Calculated properties

At the DFT-r2SCAN level, ordered In0.5Al0.5N [Pna2_1, No. 33] (at 300 kelvin) shows a cubic anharmonic force as a percentage of the harmonic force at classical thermal displacements of 14, a percent of heat-carrying phonon scattering due to four-phonon processes of 3 and a tunnelling contribution as a percentage of thermal conductivity of 0.00. According to DFT-r2SCAN, Cr4InMnSe8 [F-43m, No. 216] has a phonon contribution to the Helmholtz free energy (T = 50 K) of 30 meV/atom, a phonon contribution to the Helmholtz free energy (T = 100 K) of 26 meV/atom, a phonon contribution to the Helmholtz free energy (T = 200 K) of 7 meV/atom, a phonon contribution to the Helmholtz free energy (T = 298 K) of -23 meV/atom, a phonon contribution to the Helmholtz free energy (T = 600 K) of -159 meV/atom and a phonon contribution to the Helmholtz free energy (T = 1000 K) of -398 meV/atom. According to DFT-r2SCAN, B3Ba3InO9 [R-3, No. 148] has a frequency of the strongest IR mode of 1183 cm^-1, an IIR of the strongest band of 3771 km/mol, a total IR intensity of 11913 km/mol and a highest polar LO phonon frequency of 1313 cm^-1. At the r²SCAN with spin–orbit coupling level, mobile holes (h⁺) in double perovskite Ca2GaO6Ta (remark: The holes are so heavy that they may hop rather than move in bands, which the calculation assumes) shows a maximum power factor per unit relaxation time (PF/τ) at 300 K of 14 ×10¹⁰ W/(m K² s), a maximum power factor per unit relaxation time (PF/τ) at 600 K of 19 ×10¹⁰ W/(m K² s) and a maximum power factor per unit relaxation time (PF/τ) at 900 K of 22 ×10¹⁰ W/(m K² s). According to DFT-r2SCAN, CuPt-ordered GaAs0.5P0.5 (remark: signs depend on the cell's orientation) has a piezoelectric charge constant (d15) of 1.8 pC/N, a piezoelectric charge constant (d22) of 1.2 pC/N, a piezoelectric charge constant (d31) of 0.9 pC/N and a piezoelectric charge constant (d33) of -1.6 pC/N. According to r²SCAN with spin–orbit coupling, electrons in WMoSe4 [Cmm2] (remark: The undoped crystal's own electrons and holes change the coefficient by 10 μV/K or more up to 10¹⁸ per cm³ at 900 K, and the second set's often at heavier doping and lower temperature too. Those values hang on the gap, and on giving electrons and holes the same relaxation time. r2SCAN usually makes a gap too narrow. HSE06 gives these bands a gap of 1.43 eV) has a thermopower at 600 K for a doping level of 1e+18 cm⁻³ of -673 μV K⁻¹, a thermopower at 600 K for a doping level of 1e+19 cm⁻³ of -476 μV K⁻¹, a thermopower at 600 K for a doping level of 1e+20 cm⁻³ of -286 μV K⁻¹ and a thermopower at 600 K for a doping level of 1e+21 cm⁻³ of -134 μV K⁻¹. At the DFT-r2SCAN level, Cu3SSe2TaTe [Cm, No. 8] shows a largest component of the Pockels tensor of 1.43 pm/V, a max. electro-optic FOM (n³r) of 26.8 pm/V and a maximum n³r/ε with ε along the applied field of 3.68 pm/V. At the DFT-r2SCAN level, C3GaNb4 [P6_3/mmc, No. 194] shows a 298 K rms displacement ⟨u_c²⟩^(1/2) of niobium atoms of 0.051 angstrom, a root-mean-square displacement of niobium perpendicular to the c axis at 298 K of 0.050 angstrom, a 298 K rms displacement ⟨u_c²⟩^(1/2) of gallium atoms of 0.057 angstrom, a root-mean-square displacement of gallium perpendicular to the c axis at 298 K of 0.099 angstrom, a 298 K rms displacement ⟨u_c²⟩^(1/2) of carbon atoms of 0.061 angstrom and a root-mean-square displacement of carbon perpendicular to the c axis at 298 K of 0.058 angstrom. At the DFT-r2SCAN level, Ga5HO8 [P6_3mc, No. 186] shows a highest polar LO phonon frequency of 3562 cm^-1. At the DFT-r2SCAN level, AuSe2Y [Pmn2_1, No. 31] shows a refractive index for light polarized along the a axis of 2.782, a refractive index nb (E ∥ b) of 3.062 and an index of refraction for c-polarized light of 2.911. According to r²SCAN+rVV10 and r²SCAN, AgCuZnSiTe4 [I-4] has an average electronic dielectric constant of 10.72. At the r²SCAN+rVV10 level, As3Ge2Si [C2/m, No. 12] shows a root-mean-square displacement of Ge along one axis at 0 K of 0.042 angstrom, a root-mean-square displacement of Si along one axis at 0 K of 0.050 angstrom and a root-mean-square displacement of As along one axis at 0 K of 0.043 angstrom.